DFT results

Formula  System  Theory  Remark  Result
NH2/H-terminated AlN(10-10) (one NH2 on each surface Al, one H on each surface N)  band of the N-H stretch of weakly hydrogen-bonded NH bonded to three Al (one mode per cell) at the reacting site after the step N-H* + SiMe3(NMe2) → N-SiMe3* + HNMe2, 0.9 nm² surface cell  GGA-PBEsol  not checked against measurements; the product may have lower forms; rough, from few k-points  sum of the two in-plane components of the infrared intensity per cell 130 km/mol
(101) surface of α-cristobalite SiO2 with 4.9 Q³ silanols/nm²  band of the bend of CH bonded to two C (mixed with the C-C stretch of CH bonded to two C; the highest in wavenumber of 7 such; one mode per cell) at the reacting site after the step O-H* + SiPh(OMe)3 → O-SiPh(OMe)2* + MeOH, 1.6 nm² surface cell  rev-vdW-DF2  not checked against measurements; the product may have lower forms  infrared intensity I_⊥ (per cell, field perpendicular to the surface plane) 6.5 km/mol
(110)-oriented silicon with hydrogen surface termination outside the reaction site  band of the scissor of SiH2 bonded to two Si (one mode per cell) at the reacting site after the step Si2H6(g) → Si2H5* + H* (at two bonded surface atoms (bare Si and bare Si)), 1.3 nm² surface cell  rev-vdW-DF2  not checked against measurements; the product may have lower forms  infrared intensity I_⊥ (per cell, field perpendicular to the surface plane) 7.7 km/mol
(0001) surface of β-Si3N4 bearing 6.0 NH2 and 6.0 NH per square nanometer  band of the C-H stretch of CH3 bonded to N (the lower in wavenumber of 2 such; 2 modes per cell) at the reacting site after the step N-H* + SiMe3(NMe2) → N-SiMe2(NMe2)* + CH4, 1.5 nm² surface cell  r²SCAN+rVV10  not checked against measurements; the product may have lower forms  infrared intensity I_⊥ (per cell, field perpendicular to the surface plane) 120 km/mol
hydroxyl-covered (0001) face of alpha-Al2O3 with 15.3 bridged OH groups/nm²  band of the bend of OH bonded to two Al (the higher in wavenumber of 2 such; 2 modes per cell) at the reacting site after the step O-H* + HfCl4 → O-HfCl3* + HCl, 1.4 nm² surface cell  rev-vdW-DF2  not checked against measurements; the product may have lower forms  infrared intensity I_⊥ (per cell, field perpendicular to the surface plane) 37 km/mol
SH/H-terminated Ge(100)-(2×1) (one of each per dimer, all SH on the same side of the dimer row)  band of the Ge-S stretch of SH bonded to Ge (mixed with the motion of the slab's own bonds; 4 modes per cell), 1.3 nm² surface cell  rev-vdW-DF2  not checked against measurements  infrared intensity I_⊥ (per cell, field perpendicular to the surface plane) 18 km/mol
hydroxylated WZ ZnO(10-10) (per nm²: 3.0 terminal OH, 3.0 μ-OH, 3.0 H2O)  band of the bend of OH bonded to three Zn (mixed with the wag of OH2 bonded to Zn; the lower in wavenumber of 2 such; 4 modes per cell), 1.3 nm² surface cell  GGA-PBEsol  not checked against measurements  infrared intensity I_⊥ (per cell, field perpendicular to the surface plane) 8.8 km/mol
clean Si0.75Ge0.25(001)-2×1  band of the Ge-H stretch of GeH3 bonded to Si (one mode per cell) at the reacting site after the step GeH4(g) → GeH3* + H* (at the two atoms of one dimer (bare Si and bare Si)), 2.4 nm² surface cell  r²SCAN+rVV10  not checked against measurements; this method's intensities are noisy on Si and Ge, and weak ones by twofold or more; the product may have lower forms  infrared intensity I_⊥ (per cell, field perpendicular to the surface plane) 29 km/mol